Simulation summary

| Formula | Case | Functional | Remark | Calculated shift in band-gap energy when only the dopants' lattice strain is included [eV] |
|---|---|---|---|---|
| bulk Si (Fd-3m) containing N_Si defects at a site fraction of 0.463% (2.3×10²⁰ cm⁻³) | periodic impurity array (q = 0), undoped r2SCAN latt. params., site sym. 3m | r2SCAN | not checked against measurements; another form is close in energy, and other methods may prefer it | -0.007 |
| heavily scandium-doped GaAs (F-43m, 1.4×10²¹ dopant atoms/cm³ on 6.25% of the gallium sites) | periodic neutral impurities, r2SCAN lattice of the undoped host | r2SCAN | not checked against measurements | -0.136 |